First-principles data

* amorphous Ga0.51Ge0.29W0.2O1.945: r2SCAN+rVV10 (remark: a learned potential made the glass; the cells have voids; this method failed its lab check; its conductivities tend to be low) kAF (T = 100 K) 0.344 W/(m K), kAF (T = 150 K) 0.437 W/(m K), kAF (T = 200 K) 0.496 W/(m K), kAF (T = 250 K) 0.537 W/(m K), kAF (T = 400 K) 0.606 W/(m K), kAF (T = 500 K) 0.630 W/(m K)
* amorphous As12Sb31Se52Te5: r2SCAN+rVV10 (remark: a learned potential made the glass; this method failed its lab check; its conductivities tend to be low) kAF (T = 600 K) 0.165 W/(m K)
* amorphous Hf0.82Sc0.18O1.91: r2SCAN+rVV10 (remark: a learned potential made the glass; this method failed its lab check; its conductivities tend to be low) kAF (T = 600 K) 0.989 W/(m K)
* amorphous B32Ge23Zr23Si22 oxide: r2SCAN+rVV10 (remark: a learned potential made the glass; this method failed its lab check; its conductivities tend to be low) kAF (T = 100 K) 0.355 W/(m K), kAF (T = 150 K) 0.456 W/(m K), kAF (T = 200 K) 0.521 W/(m K), kAF (T = 250 K) 0.566 W/(m K), kAF (T = 400 K) 0.647 W/(m K), kAF (T = 500 K) 0.677 W/(m K)